Computed values

| crystal | system | method | remark | result |
|---|---|---|---|---|
| tetragonal (P4mm) PbTiO3(001) sandwiched between short-circuited Pt(001) electrodes | 16 cation planes thick, ending in TiO2 below and PbO above, fcc Pt strained to fit the film, abrupt single-domain model | RPBE on r2SCAN+rVV10 geometries | not checked against measurements; a band edge is near the Fermi level in r2SCAN+rVV10, so carriers may spill into the film; such voltages were far off in lab checks, mostly with the wrong sign | built-in potential difference at zero D field (electron SBH, top minus bottom) 0.57 V |
| the reaction CH3C(CH2)O* → CH3CO* + CH2* on Mo(110) | - | r2SCAN+rVV10//rev-vdW-DF2 | not checked against measurements | surface reaction energy ΔE, each adsorbate in its own cell -0.30 eV |
| Zr(NEtMe)4 adsorbed on bare Cu(111) | molecular adsorption, coverage 0.67 nm⁻² | r2SCAN+rVV10 | this method missed its lab check | adsorbate binding energy Eb (more negative = stronger binding) -2.05 eV |
| amorphous InGaZnO4 | In atom (with a share of the trapped electrons; neighbours O at 2.14, 2.32, 2.46 and 2.47 Å; nearest metal Zn at 3.04 Å; 2.65 Å from the defect) at interstitial H (charge -1; as a hydroxyl; nearest metals Zn at 2.3 Å, Zn at 2.5 Å, Zn at 2.6 Å, In at 2.7 Å and Ga at 3.3 Å) | r²SCAN | such values missed their lab check, which had only other elements; a learned potential made the glass; it may ionize in a larger cell; metals trap two of the electrons, and in HSE06 such forms are almost never as stable as charge +1 | ¹¹⁵In nuclear quadrupole coupling constant (C_Q) -413 MHz; quadrupole asymmetry parameter η 0.58 |
| gas-phase dissociative electron attachment e⁻ + Ta(NMe2)2 → Ta(NMe2) + NMe2⁻ | - | ωB97M-V//ωB97X-D3(BJ) | not checked against measurements | thermodynamic threshold (T = 0 K) 3.41 eV |
| clean W(110) surface | tetrakis(dimethylamido)hafnium adsorbed on a full inhibitor layer of pyridine (bound by pyridine → C5H4N* + ½ H2; 4.7 per nm²), 1.48 nm² periodic slab model | rev-vdW-DF2//r2SCAN+rVV10 | not checked against measurements | non-dissociative adsorption energy (negative if bound) -0.58 eV |
| bixbyite In2O3 | Mg(In), charge 0, spin 1/2, on the In site with 6 O at a mean 2.19 Å, about C2 symmetry, nucleus: In with 6 O at 2.12 to 2.23 Å, 2.23 Å from the atom with the most spin, mean of 2 alike | HSE | a lower, rearranged state exists | quadrupolar coupling constant CQ of ¹¹⁵In 139 MHz; η 0.78; N↑ − N↓ in the atom's Voronoi cell -0.004 electrons; PAW-sphere s spin population of the atom -0.002 electrons; p-orbital spin population in the atom's PAW sphere -0.003 electrons |
| lutetium-doped Hf0.5Zr0.5O2, antipolar orthorhombic phase (Pbca), 12.5% of cation sites doped, 3.12% of oxygen sites vacant as compensation | no applied stress, one SQS realization with cell contents Hf14Zr14Lu4O62 | r2SCAN+rVV10 | - | effective coordination number of Lu 6.6; mean bond length around Lu 2.235 Å; effective coordination number of Hf 6.7; mean bond length around Hf 2.128 Å; effective coordination number of Zr 6.6; mean bond length around Zr 2.140 Å |
| gaseous SiPh(OMe)2⁺ | singlet, cation of: dimethoxo(phenyl)silicon | ωB97X-D3(BJ) | - | charge on the Si atom from Hirshfeld population analysis (HPA) 0.73 e; Hirshfeld charge on the phenyl ligand 0.21 e; Hirshfeld charge summed over the atoms of a single methoxo ligand 0.03 e |
| clean Ru(0001) surface | methoxo(methyl)bis(methylcyclopentadienyl)hafnium adsorbed on a full inhibitor layer of acetic acid (bound by AcOH → C2H3O2* + ½ H2; 7.6 per nm²), cell footprint 1.57 nm², gas pressure set to 10 Pa | transition-state theory on optB88-vdW//r2SCAN+rVV10 | not checked against measurements; with estimated vibrations | log10 of the equilibrium fractional coverage by the intact molecule at 250 °C, ignoring reactions -8.1 |
| unsaturated Si bond (backing atoms Ge, Ge, O) in the vicinity of the boundary between HfO2/SiO2 and Si0.75Ge0.25(001) constrained to the Si in-plane lattice parameter | 0.4 Å into the Si0.75Ge0.25 from interface 4, the lower (001) face of Si0.75Ge0.25 against SiO2, total charge 0, reaction: among the atoms of Si-Cl + H2O, a step that breaks Si-Cl and forms Si-O, Hf-Cl and Cl-H | RPBE + transition-state theory with a kT/h prefactor | one path at one site in one model; a more direct path may be much lower; not checked against measurements | base-10 logarithm of the reverse rate constant (s⁻¹) including zero-point energy at 125 °C -2.7; base-10 logarithm of the reverse rate constant (s⁻¹) including zero-point energy at 400 °C 3.9 |
| CH3C(CH2)NC(CH2)N(a) → CH3CCH2(a) + CH2C(N)N(a), NiSi(111), Ni/Si termination | - | rev-vdW-DF2 | - | C-N bond length in the transition state (breaking bond) 2.43 Å; absolute value of the transition-state imaginary frequency, frozen slab 228 cm^-1; net QTAIM charge on the adsorbate in the transition state -3.53 e; zero-point energy correction to the forward activation energy -0.11 eV |
| an interstitial O2 molecule in amorphous In-Ga-Zn oxide (In:Ga:Zn = 1:1:4) | at a site beside a void where it rests at charge 0 as a triplet O2 molecule, with O bonded to no metal, and O bonded to Zn at 2.30 Å | DD-PBE0 | a learned potential made the glass; not checked against measurements, and a related check on crystals missed; one site in one model; includes a lasting rearrangement of the glass | effective electron correlation energy (U) 0.28 eV |
| a 6-atom Ag cluster on bare β-Si3N4(0001) | unreacted with the surface | HSE06+D3(BJ)//r2SCAN+rVV10 | the same calculation in r2SCAN+rVV10 missed its lab check; the surface is metastable, as it has a lower form; the flat form isn't level | energy of the heaped or upright form less the flat-lying form 0.24 eV |
| amorphous indium gallium zinc oxide with an atomic ratio of In:Ga:Zn = 2:3:1 | random atom, pristine | HSE06 ΔSCF on r2SCAN geometries | not checked against measurements; a learned potential made the glass | ΔBE(In 3d) relative to the In mean in the defect-free film (max of 4 sites) 0.15 eV; 1σ width of the In 3d core-level shift (CLS) distribution for 4 sites 0.37 eV; average O 1s binding energy shift of 16 sites with respect to the O average in the defect-free film 0.05 eV; O 1s core-level binding energy shift relative to the O average in the defect-free film (minimum over 16 sites) -0.74 eV; ΔBE(O 1s) relative to the O mean in the defect-free film (max of 16 sites) 0.65 eV; 1σ width of the O 1s core-level shift (CLS) distribution for 16 sites 0.42 eV |
| free-standing (011) slab of polar orthorhombic (Pca21) ZrO2 with 4 cation layers | polarization along c, 1 F⁻ adsorbed on the positive surface and 1 O replaced by F on the negative surface per 38 Å² cell | HSE06 on r2SCAN+rVV10 geometries | not checked against measurements; the k-mesh can miss a band edge | IE (positive polar face) 9.05 eV; IP (P⁻ surface) 7.13 eV; E_vac − E_CBM at the positive polar face 3.87 eV; depth of the conduction band minimum below the vacuum level of the negative polar face 1.96 eV; calculated band gap Eg (counting any surface states) 5.17 eV |
| the reaction Ti(CH3)* → Ti* + CH3* on Si-terminated C49-TiSi2(021) (axes a < c < b) | - | harmonic transition-state theory on r2SCAN+rVV10//rev-vdW-DF2 | the same calculation in rev-vdW-DF2 missed its lab check on barriers | lg(k_fwd/s⁻¹) at 200 °C -0.3; lg(k_fwd/s⁻¹) at 300 °C 2.0; lg(k_fwd/s⁻¹) at 400 °C 3.5; lg(k_rev/s⁻¹) at 300 °C, site-normalised, unit coverages -1.1 |
| intermediate of the gas-phase ligand exchange Cu(iPr-amd) + AlH3 → CuH + AlH2(iPr-amd) | singlet, with both the old and the new bonds; iPr-amd: N,N'-diisopropylacetamidinate | ωB97X-D3(BJ) | - | entropy with respect to the infinitely separated reactants (298 K, 1 bar) -178.5 J/(mol K); d(Cu–Al) of the additional bond between the reactants 2.41 Å; MBO(Cu–Al) for the additional bond between reactants 1 and 2 0.44; sum of Hirshfeld atomic charges Σq over the fragment from reactant 1 0.27 e |
| a-SiO2 (4.1 Si-CH3/nm²) | etch step (*O)2Si(CH3)2 + HF(g) + H2O(g) → (*O)SiF(CH3)2 + *OH + H2O(g) (HF breaking the Si-O back bond, with H2O as the proton's relay), Si center, neighbors before reaction O (1.64 Å), O (1.65 Å), C (1.84 Å) and C (1.85 Å), scission of the 1.65 Å bond, 1.45 nm² cell | r2SCAN+rVV10 | this method missed its lab check on barriers; may include the release of crowding strain; one patch of a glass that a learned potential made; one site of one small amorphous model | E(TS) − E(separated reactants) 0.12 eV; backward activation energy Ea,b (adsorbed products as reference) 1.06 eV |
| C2H5(ads) → CH3CH(ads) + H(ads) on the Rh(111) surface | - | rev-vdW-DF2 | - | C-H bond length in the transition state (breaking bond) 1.58 Å; absolute value of the transition-state imaginary frequency, frozen slab 742 cm^-1; net QTAIM charge on the adsorbate in the transition state -0.11 e; zero-point energy correction to the forward activation energy -0.13 eV |
| hydrogenated amorphous silicon nitride (a-SiN:H, 20 at.% H, Si44N62H26 supercell) | reaction Si-H + HBr → Si-Br + H2 of one molecule with one Si-H bond, local geometry of one 1.48 Å bond selected for an energetically low transition state: target Si 1.48 Å from its H and 1.72, 1.73 and 1.75 Å from its three N, outgoing H linked to 1 Si | r2SCAN on r2SCAN+rVV10 geometries | the same calculation in r2SCAN+rVV10 missed its lab check on reaction energies; the glass is a bond-switching model | overall reaction energy from the separated molecule and glass to the reacted glass and gaseous by-product (negative if exothermic) -0.57 eV |
| gas-phase reaction Al(NEtMe)3 → Al(NEtMe)2 + NEtMe | - | CCSD(T)//PBE0-D3(BJ) | not checked against measurements | bond-breaking enthalpy at 298 K 385.4 kJ mol⁻¹ |
| corundum (Al2O3) | B(Al) | r2SCAN with HSE06 band edges + a polaron self-interaction correction | the host's gap may be too narrow | (1+/0) charge transition level above the VBM 1.87 eV; (1+/0) charge transition level below the CBM 6.24 eV |
| oxygen vacancy near the a-Al2O3/a-In3GaZn2O8 interface | 2.6 Å into the amorphous In3GaZn2O8 from interface 1, total charge +1, reaction: H in the O vacancy → the vacancy + H on a nearby anion | HSE | one path at one site in one model; an end point may not be fully relaxed; more than one step, with one saddle converged; not checked against measurements | Ea,fwd 1.37 eV |